First-principles data

DFT-PBEsol gives Cu₃In(100) surface (I4/mmm) (3.8 Å thick film) a work function of 4.3 eV.
DFT (r2SCAN) gives MgZrPd₂(110) surface (Fm3̄m) (4.6 Å thick film) a work function of 3.8 eV.
r2SCAN+D3(BJ) gives an isolated sheet of Hf₂TaS₃Te₃ (remark: doubtful) a work function of 4.7 eV.
DFT (r2SCAN) predicts that a (101) film of VCu2 (about 10 Å thick ({331} on the underlying cubic axes)) has a work function of 4.5 eV.
r2SCAN+rVV10 gives the (100) surface of Co2Pt3Ni4 (C2/m) (10.4 Å film) a work function of 4.7 eV.
hybrid DFT (HSE06) predicts that a (101)-oriented film of Zr₄GaSi (thickness: approx. 8 Å, indexing: ordered cell, substitution: Al for outermost Ga) has a work function of 3.5 eV.
hybrid DFT (HSE06) gives the (101) surface of MoRh3Zn2 (P4/mmm) (8.2 Å film) a work function of 4.2 eV.
hybrid DFT (HSE06) gives NbNiAl₂(110) surface (P4/mmm) (8.0 Å thick film) a work function of 4.5 eV.
DFT (r2SCAN) predicts that CaTaGe(101) surface (P4/nmm) (14.3 Å thick film) has a work function of 2.4 eV.
HISS predicts that Ta₅Mo(010) surface (Cmmm) (20.8 Å thick film) has a work function of 5.1 eV.
DFT (LDA) predicts that an isolated sheet of VSnS₄ (C2/m) (1L) (remark: doubtful) has a work function of 6.2 eV.
DFT (LDA) predicts that an isolated sheet of vanadium(III) chloride (C2/m) (2 monolayers) has a work function of 5.9 eV.